Simulation summary

At the r2SCAN ΔSCF on HSE06 geometries level, a Hf atom (bonded to 1 H at 1.98 Å and 5 O at 2.00 to 2.16 Å; bonded to the added H; 0.9 Å into the amorphous HfO2 from the interface) at interstitial H (charge -1; 2.3 Å into the amorphous HfO2 from the interface) in a stack of amorphous Al2O3 with an amorphous HfO2 overlayer (remark: atoms' shifts narrowly missed their lab check; one small model of the interface; the frozen core made Hf's shifts 21% too large in test molecules) shows a Hf 4f chemical shift from the average binding energy in the bulk-like region of the amorphous HfO2 in the absence of the defect of -0.55 eV.

According to HSE06 on r2SCAN+rVV10 geometries, magnesium- and germanium-codoped wurtzite GaN, with 4.17% and 4.17% of cation sites occupied, respectively (stress-free, single Ga44Mg2Ge2N48 special quasirandom structure, lowest-barrier path found without constraints for polarization reversal in 48 formula units) (remark: not checked against measurements) has a ferroelectric switching barrier of 106.9 meV per formula unit.

According to r2SCAN ΔSCF on r2SCAN+rVV10 geometries, a surface Al atom (bonded to 8 Al, and to O of the adsorbate; level with the adsorbate-free surface's top heavy atom; one of 2 alike) beside the adsorbed product of the step OMe* → O* + CH3* (earlier: OMe is adsorbed alone) on Al(111) (clean surface) (adsorbate coverage of 0.91 per nm²) (remark: its lab check passed, but had no case like this; the product may have lower forms) has an Al 2p3/2 core-level binding energy relative to EF (calibrated against one experimental peak) of 73.10 eV, an Al 2p3/2 BE shift from the substrate signal of 0.45 eV, an Al 2p3/2 BE shift from the substrate line (initial-state part only) of 0.34 eV and a core-hole screening contribution to the Al 2p3/2 BE shift relative to the substrate signal of 0.11 eV.

According to HSE06 on r2SCAN geometries, an O atom (bonded to 4 In; 2.80 Å from the defect) at interstitial H (charge +1; as a hydroxyl; nearest metals In at 2.5 Å, In at 2.6 Å, In at 2.7 Å, In at 2.7 Å and Ga at 3.2 Å) in amorphous In-Ga oxide (In:Ga = 2:1) (remark: such values missed their lab check; a learned potential made the glass) has a NQCC C_Q for ¹⁷O of 2.00 MHz.

According to LAK on r2SCAN geometries, an O atom (bonded to 3 In and 1 Ga; 3.18 Å from the defect) at interstitial H (charge -1; as H on metal; nearest metals Ga at 1.6 Å, Ga at 2.0 Å, Ga at 2.9 Å, Ga at 3.0 Å and In at 3.1 Å) in amorphous indium gallium oxide with an atomic In:Ga ratio of 1:2 (remark: such values missed their lab check; a learned potential made the glass; usually not the lowest form at this charge; the sign means little, as η is near 1) has a NQCC C_Q for ¹⁷O of 1.95 MHz.

According to harmonic transition-state theory on r2SCAN+rVV10//rev-vdW-DF2, the reaction CHCHCHCC* + O* → CCHCHCC* + OH* on the Ir(100) surface (remark: the same calculation in rev-vdW-DF2 missed its lab check on barriers) has a log10 of the site-normalized backward rate constant in s⁻¹ at unit coverages, 300 °C of 9.9.

According to ωB97M-V//ωB97X-D3(BJ), the gas-phase ligand-exchange reaction SiH2I2 + SiF4 → SiHFI2 + SiHF3 has a κ_Eckart (highest TS, 100 °C) of 1, a κ_Eckart (highest TS, 200 °C) of 1, a κ_Eckart (highest TS, 300 °C) of 1 and a κ_Eckart (highest TS, 400 °C) of 1.

At the r2SCAN on HSE06 geometries level, the point defect Ba_Hf in monoclinic HfO2 (charge -1, spin 1/2, about C1 symmetry, nucleus: O with 3 Hf at 2.05 to 2.12 Å, 2.66 Å from the atom with the most spin) (remark: this charge is never the stable one; in a test radical the isotropic part was over 25% off the all-electron value) shows a Fermi contact hyperfine coupling a_iso of ¹⁷O of -7.92 MHz and a ¹⁷O anisotropic hfi parameter (A∥ − a)/2 of -5.05 MHz.

At the transition-state theory on PBEsol with r2SCAN+rVV10's prefactor level, a Ni adatom on Cu(110) (remark: the same calculation in r2SCAN+rVV10 missed its lab check on barriers; the prefactor is assumed, and may be tenfold off) shows an adatom-surface atom exchange rate per path at 25 °C of 2.2e+06 s⁻¹, an adatom-surface atom exchange rate per path at 100 °C of 3.7e+07 s⁻¹, an adatom-surface atom exchange rate per path at 250 °C of 9.1e+08 s⁻¹ and an adatom-surface atom exchange rate per path at 400 °C of 5.4e+09 s⁻¹.

At the GGA-PBEsol level, carbon grain boundary diffusion in fcc silver at the Σ9 (221)[1-10] symmetric tilt GB (remark: the same calculation in r2SCAN missed its lab check) shows an excess energy of C on a substitutional site over the most favorable C configuration there of 0.56 eV and an energy penalty for interstitial occupancy by C relative to its most stable state there of 0.00 eV.

According to DD-PBE0 on HSE06 geometries, Ti on Si's site next to interstitial C in 4H-SiC in P63mc (4H polytype, charge +1, spin 1/2, on the quasi-cubic site of Si, about Cs symmetry) (remark: this charge is never the stable one) has a total spin population on the C atoms of 0.58 electrons, a total spin population on the Si atoms of 0.13 electrons and a total spin population on the Ti atoms of 0.28 electrons.

According to r2SCAN+rVV10, the etch step (*Ge)(*GeH)GeI2 + HI(g) → (*Ge)GeI3 + *GeH2 (HI breaking the Ge-Ge chain bond; once the site has reacted with 1 HI) on hydrogen-terminated germanium (110) with one Ge-H bond per top-layer atom (simulation box with 1.36 nm² in-plane area) (remark: this method missed its lab check on barriers; a higher saddle may lie on the way; a lower path may exist; other bonds change too; the saddle covers only a later part of the step; the saddle covers only part of the step) has a reverse activation energy of 2.20 eV.

At the HSE06 on r2SCAN geometries level, a Zn atom (bonded to 4 O; 3.92 Å from the defect) at an O vacancy holding one H (charge -1; as H on metal; the missing O was bonded to 2 In, 1 Ga and 1 Zn; nearest metals In at 2.0 Å, In at 2.2 Å, Zn at 2.5 Å, Ga at 3.0 Å and Zn at 3.1 Å) in amorphous oxide with a metal composition of In:Ga:Zn = 2:1:3 (remark: such values missed their lab check; a learned potential made the glass; metals trap two of the electrons, and in HSE06 such forms are almost never as stable as charge +1) shows a zinc-67 quadrupolar coupling C_Q of -21.6 MHz.

According to r2SCAN on HSE06 geometries, the Zn_In–N_O pair in bixbyite In2O3 (charge +3, spin 1/2, on the In site with 6 O at a mean 2.19 Å, about C1 symmetry, nucleus: In with 6 O at 2.11 to 2.29 Å, 3.1 Å from the atom with the most spin) has a CQ(¹¹⁵In) of 195 MHz and a Voronoi spin population of the atom of 0.008 electrons.

At the optB86b-vdW on r2SCAN geometries level, Mg migration by the interstitial mechanism in MoSi2 in I4/mmm (remark: not checked against measurements; may not be converged with the cell's size) shows a formation energy of the highest transition state for Mg migration, referenced to bulk Mg of 7.42 eV.

At the HSE06 hybrid DFT level, the point defect Sn_P in InAlP2 in P-4m2, tetragonal (each chemical potential set to the energy per atom of the pure element) (remark: not checked against measurements) shows a formation energy with the Fermi level at midgap of 2.45 eV, a favoured charge state with the Fermi energy at the middle of the band gap of -1 e, a formation energy (charge +1, Fermi level at VBM) of 2.20 eV, a formation energy (charge 0, Fermi level at VBM) of 2.68 eV and a formation energy (charge -1, Fermi level at VBM) of 3.58 eV.

According to r2SCAN meta-GGA, a Zn atom (bonded to 4 O; 3.65 Å from the defect) at interstitial H (charge +1; as a hydroxyl; nearest metals Zn at 2.3 Å, Zn at 2.4 Å, Ga at 2.5 Å, Zn at 2.5 Å and Zn at 2.5 Å) in amorphous gallium zinc oxide with an atomic Ga:Zn ratio of 1:2 (remark: not checked against measurements; a learned potential made the glass; without the cell's charged background, about 0.2 eV higher per unit of positive charge; with the core hole its sign may differ) has an initial-state ΔBE(Zn 1s) vs. the Zn mean in the defect-free film of 0.39 eV and a change in the atom's initial-state Zn 1s binding energy on introducing the defect of 0.09 eV.

At the HSE06-D3//r2SCAN+rVV10 level, BF3 on 1 ML Cl-capped Si(111) (one Cl atop each top Si) (non-dissociative adsorption, θ = 0.87 nm⁻²) (remark: not checked against measurements) shows an adsorption energy (negative if bound) of -0.14 eV.

According to harmonic transition-state theory on optB88-vdW//rev-vdW-DF2, the reaction ScCp3* → Sc(cyclo[CCHCHCHCH])Cp2* + H* on Al/Sc-terminated Al3Sc(111) precovered with 3.4 C2H5 per nm² (slab area 2.03 × 10⁻¹⁴ cm² per cell) (remark: the same calculation in rev-vdW-DF2 missed its lab check on clean surfaces' barriers; the layer rearranges into a higher form than its reference, and a lower one may exist; the surface itself rearranges; may be too fast, as any rise to the separated fragments isn't counted) has a decadic logarithm of the forward rate coefficient in s⁻¹ at 200 °C of 3.7, a decadic logarithm of the forward rate coefficient in s⁻¹ at 300 °C of 5.3 and a decadic logarithm of the forward rate coefficient in s⁻¹ at 400 °C of 6.4.

According to PBEsol on rescaled r2SCAN geometries, a freestanding 1.1-nm-thick (100)-oriented thin film of CuAl2 in I4/mcm, tetragonal (11 atomic planes, both surfaces truncated at the Al plane 1.09 Å above the next Al plane, ordered array of 3.5 Cl adatoms per nm² on the upper surface, current in the [010] direction at 300 K) (remark: not checked against measurements; partly reconstructed from the ideal cut) has a ballistic conductance per unit width at E − EF = -0.2 eV of 10.1 G₀/nm, a ballistic conductance per unit width at E − EF = -0.1 eV of 10.5 G₀/nm, a ballistic conductance per unit width at E − EF = +0.1 eV of 9.80 G₀/nm and a ballistic conductance per unit width at E − EF = +0.2 eV of 9.90 G₀/nm.

At the DFT-LDA level, 6-layer MoS2 with stacking order AbA-CaC-AbA-BcB-CaC-AbA (stacking listed bottom to top, anions in uppercase) (remark: not checked against measurements) shows an interlayer spacing between layers 1 and 2 from the bottom (nearest atomic planes) of 2.892 Å, an interlayer spacing between layers 2 and 3 from the bottom (nearest atomic planes) of 2.896 Å, an interlayer spacing between layers 3 and 4 from the bottom (nearest atomic planes) of 2.895 Å, an interlayer spacing between layers 4 and 5 from the bottom (nearest atomic planes) of 2.894 Å and an interlayer spacing between layers 5 and 6 from the bottom (nearest atomic planes) of 2.890 Å.

According to DD-r2SCAN, Ir on Ga's site in zinc-blende GaAs in F-43m (net spin 0 μB at charge +2 and 1 μB at charge +1) has a (2+/+) thermodynamic transition level above the valence band edge of 0.13 eV and a (2+/+) thermodynamic transition level below the conduction band edge of 1.21 eV.

At the r2SCAN meta-GGA level, an O atom (bonded to 3 Ga; 2.58 Å from the defect) at interstitial H (charge -1; as a hydroxyl; nearest metals Ga at 2.4 Å, Ga at 2.5 Å, Ga at 2.9 Å, Ga at 3.0 Å and Ga at 3.2 Å) in amorphous Ga-Zn oxide (Ga:Zn = 5:1) (remark: not checked against measurements; a learned potential made the glass; metals trap two of the electrons; includes a lasting rearrangement of the glass; without the cell's charged background, about 0.2 eV higher per unit of positive charge; with the core hole its sign may differ) shows an initial-state ΔBE(O 1s) vs. the O mean in the defect-free film of -0.16 eV and a change in the atom's initial-state O 1s binding energy on introducing the defect of -0.15 eV.

At the r2SCAN on HSE06 geometries level, the Si_Y–N_O pair in cubic Y2O3 in Ia-3, cubic (charge +3, spin 1/2, on the Y site with 6 O at a mean 2.28 Å, about C1 symmetry, nucleus: Si with 3 O at 1.64 to 1.66 Å and 1 N at 1.81 Å, part of the defect, 1.81 Å from the atom with the most spin) (remark: the isotropic part lacks core polarization) shows an isotropic part of the ²⁹Si hyperfine tensor of 29.0 MHz and a silicon-29 dipolar hyperfine coupling constant (A∥ − A_iso)/2 of 0.46 MHz.

According to HSE06 hybrid DFT, V_O + H near the interface of a-Al2O3 on a-SiO2 (0.5 Å from interface 1 on the amorphous SiO2 side) (remark: one site in one model; an unsure charge correction; not checked against measurements) has an energy released on binding a free H atom, with the defect in charge state +1 both before and after of 4.65 eV and a binding energy of H relative to a free H atom (positive if bound), Fermi level at midgap of amorphous Al2O3 of 3.38 eV.

At the r2SCAN with half a core hole level, an O atom (neighbours Zn at 1.93 Å (which has 4 O), Zn at 2.05 Å (4 O), Zn at 2.05 Å (4 O), Zn at 2.10 Å (5 O)) in amorphous In-Zn oxide (In:Zn = 1:2) (defect-free, quenched sample 3, rearranged to a lower form, 1 eV broadening, energy scale calibrated to ZnO's measured peak) (remark: not checked against measurements; a learned potential made the glass) shows a σ_peak (O K-edge absorption, 1st of 2 peaks) of 1.11 Mb and a σ_abs at O K-edge peak 2 of 2 of 0.65 Mb.

According to HISS, the point defect Au_Zr in monoclinic ZrO2 (overall spin moment 1 μB when the defect charge is -4, 0 μB when it is -5) (remark: it has rearranged away from the named sites; one charge is never the lowest (negative U); an unsure charge correction; this method missed its lab check) has a (4-/5-) thermodynamic transition level above the valence band edge of 4.76 eV and a (4-/5-) thermodynamic transition level below the conduction band edge of 1.38 eV.

At the TASK on r2SCAN geometries level, hexagonal SiC (4H, P6₃mc) with 3.0×10²¹ Cd atoms/cm³ occupying 6.25% of the C positions (neutral dopant in a periodic supercell, hexagonal site with 4 Si neighbors, undoped r2SCAN lattice parameters, 3m site symmetry, without SOC) (remark: not checked against measurements; the structure may be peculiar to so small a cell; another form is close in energy, and other methods may prefer it) shows a computed first moment of the lowest in-gap impurity band above the VBM of 0.81 eV, a computed onset of the lowest impurity band in the gap relative to E_VBM of 0.36 eV, a computed top of the lowest impurity-state band in the gap above the valence band maximum of 1.10 eV, a filling of the lowest impurity band in the gap of 100 %, a Cd site-projected fraction of the lowest impurity band in the gap of 20 % and a percentage of the lowest in-gap impurity band on the neighbors of Cd of 30 %.

According to HSE06+D3(BJ)//r2SCAN+rVV10, a single Cu adatom on monolayer h-BN under 3% of biaxial tension (remark: the same calculation in r2SCAN+rVV10 missed its lab check on metal adatoms) has an atomic adsorption energy with respect to the isolated atom (negative means binding) of -0.275 eV.

At the HSE06 hybrid DFT level, substitutional vanadium on the Al site in α-Al2O3 in R-3c, rhombohedral (ground-state configuration in each charge state) (remark: not checked against measurements) shows a relaxation volume for q = +1, EF at the VBM of 3.0 Å³ and a charge-state +1 relaxation volume, Fermi level pinned to the conduction band edge of 11.2 Å³.

According to transition-state theory on r2SCAN+rVV10 with PBEsol's prefactor, a single Ru adatom at a B step (with a triangular microfacet), with W in every third site of its edge, of Ru(0001) (remark: this method missed its lab check on barriers; the slab's magnetism may be an artefact; the added element's arrangement is assumed; the prefactor is assumed, and may be tenfold off) has a step-down rate per path via exchange with a step-edge atom at 25 °C of 0.029 s⁻¹, a step-down rate per path via exchange with a step-edge atom at 100 °C of 20 s⁻¹ and a step-down rate per path via exchange with a step-edge atom at 400 °C of 2.1e+06 s⁻¹.

At the rev-vdW-DF2//r2SCAN+rVV10 level, the reaction CH3* + H* → CH4(g) (recombinative desorption) at two bonded surface atoms (In-CH3 and As-H) on otherwise unpassivated GaAs(110) surface (slab model with a 1.35 nm² lateral cell) (remark: not checked against measurements) shows an energy change of reaction, final state = separated products of -0.50 eV, a ΔE(ads. products), pre-desorption reaction energy of -0.65 eV and an energy of desorption of the gaseous product of 0.14 eV.